r²SCAN+rVV10 gives the band of the Si-O stretch of OH bonded to Ru and Si (one mode per cell) at the reacting site after the step O-H* + Ru(EtCp)(dmpd) → O-Ru(dmpd)* + EtCpH (dmpd = 2,4-dimethylpentadienyl) on OH-terminated α-cristobalite SiO2(101) with 4.9 single Si-OH groups per nm² (1.6 nm² cell) (remark: such values missed their lab check in r2SCAN+rVV10; the product may have lower forms) a harmonic frequency of 868 1/cm and a harmonic frequency with H replaced by D of 870 1/cm.